Computed values

crystal, space group, system, functional, remark, result
TiHfIr2, P4/mmm, -, LDA, -, density of states within about 0.2 eV of the Fermi level 0.669 states/eV per atom; mean Fermi velocity 3.719 10⁵ m/s
tetragonal TiVGe, I4/mmm, -, OFR2, -, density of states within about 0.2 eV of the Fermi level 0.555 states/eV per atom
Fr2WOCl5, I4mm, -, r²SCAN, "doubtful: the average over energy may be far from the value at the Fermi level itself, and can even change the other way", density of states within about 0.2 eV of the Fermi level 0.516 states/eV per atom
tetragonal MgNbCo₂, P4/mmm, same cell size and shape as MgNbPt₂, HSE06, -, density of states within about 0.2 eV of the Fermi level 0.370 states/eV per atom
tetragonal NiCu₄, I4/m, same cell size and shape as TiCu₄, r²SCAN, -, density of states within about 0.2 eV of the Fermi level 0.447 states/eV per atom
cubic LuCo₄Au, F4̄3m, -, WC, doubtful, density of states within about 0.2 eV of the Fermi level 1.338 states/eV per atom
tetragonal CuGeP₂, I4̄2d, "ε_biax = +2% in the (001) plane, all other strains zero", r²SCAN+rVV10, -, density of states within about 0.2 eV of the Fermi level 0.508 states/eV per atom
tetragonal Pt₈NiPd, P4/m, "biaxial ε∥ = +1.6%, (001) plane", rev-vdW-DF2, -, density of states within about 0.2 eV of the Fermi level 1.737 states/eV per atom; spin polarisation near the Fermi level -17.39 %; largest spin moment on one atom 0.681 μB
AlB3P2As2, P3m1, -1% biaxial strain in the (0001) plane, HSE06, -, density of states within about 0.2 eV of the Fermi level 0.116 states/eV per atom
tetragonal Pd₂AuCu₃, P4/mmm, -, LDA, -, density of states within about 0.2 eV of the Fermi level 0.268 states/eV per atom
cubic VRu₂Si, Fm3̄m, -, r²SCAN+SOC, not the ground state, "density of states within about 0.2 eV of the Fermi level 0.550 states/eV per atom; largest spin moment on one atom 1.045 μB; largest orbital moment on one atom, in size 0.008 μB"
Hf3ZrC4, Pm-3m, -, MS-PBEl, -, density of states within about 0.2 eV of the Fermi level 0.118 states/eV per atom
tetragonal RhAg₄, I4/m, +2.4% strain applied along the [001] axis, HISS, -, "density of states within about 0.2 eV of the Fermi level 0.277 states/eV per atom; energy relative to the unstrained cell 1.862 meV/atom; uniaxial stress, positive in tension 1.426 GPa"
cubic TiTaMnIr, F4̄3m, -, GW (G₀W₀@PBE), -, density of states within about 0.2 eV of the Fermi level 0.967 states/eV per atom; spin polarisation near the Fermi level 17.71 %
hexagonal MnPd₅, P6̄2m, +6.75% shear deformation between [11̄00] and [112̄0], LDA (VWN), not the ground state, density of states within about 0.2 eV of the Fermi level 1.261 states/eV per atom; spin polarisation near the Fermi level 23.74 %; largest spin moment on one atom 3.760 μB
tetragonal Nb₃Pt₂, I4/mmm, -, r²SCAN+rVV10, -, density of states within about 0.2 eV of the Fermi level 0.670 states/eV per atom
tetragonal BaMg₂PtSi, I4mm, -, r²SCAN-L, -, density of states within about 0.2 eV of the Fermi level 0.420 states/eV per atom
tetragonal MnPbAl₂, I4/mmm, same cell size and shape as MnGaAl₂, GGA-PBEsol, -, density of states within about 0.2 eV of the Fermi level 0.721 states/eV per atom; mean Fermi velocity 3.057 10⁵ m/s; spin polarisation near the Fermi level -30.30 %; largest spin moment on one atom 1.924 μB
HfNbCu, P4/nmm, -, GGA-PBEsol, -, density of states within about 0.2 eV of the Fermi level 0.796 states/eV per atom; shear modulus (Hill average) 58.98 GPa; Young's modulus (Hill average) 156.5 GPa; elastic constant C11 214.8 GPa; elastic constant C12 109.6 GPa; elastic constant C13 117.1 GPa
tetragonal CdMnP, P4/nmm, -, SOGGA, -, density of states within about 0.2 eV of the Fermi level 0.604 states/eV per atom; spin polarisation near the Fermi level -20.71 %; largest spin moment on one atom 0.451 μB
cubic ScTiRe₄, F4̄3m, same cell size and shape as ScTiMn₄, LDA+SOC, -, density of states within about 0.2 eV of the Fermi level 0.737 states/eV per atom
δ′-NbN, P63/mmc, "+1.6% uniaxial strain along [0001], other dimensions held", HSE06, -, "density of states within about 0.2 eV of the Fermi level 0.126 states/eV per atom; energy relative to the unstrained cell 5.691 meV/atom; uniaxial stress, positive in tension 10.97 GPa"
tetragonal Mn₂Bi, P4/nmm, -, MS-B86bl, not the ground state, density of states within about 0.2 eV of the Fermi level 0.673 states/eV per atom; spin polarisation near the Fermi level -42.87 %; largest spin moment on one atom 3.909 μB
Ca2Pt3Ag, R-3m, -, optB86b-vdW, -, density of states within about 0.2 eV of the Fermi level 0.560 states/eV per atom